First-principles data

Zr4C2BiSb (P-6m2) / r²SCAN / field gradient Vzz (C): 0.14 ×10²¹ V/m² / field gradient's asymmetry (C): 0.00 / field gradient Vzz (Bi): -54.7 ×10²¹ V/m² / field gradient's asymmetry (Bi): 0.00 / quadrupole coupling size (Bi): 558 MHz / highest NQR line (Bi): 93.0 MHz